barium tungsten fluoride (BaWF8) [P2_1/c] by r²SCAN -> net moment 0.00 μB per atom
ZnPdGa2Te5 [P3m1] by r2SCAN+rVV10 -> energy of formation -0.34 eV per atom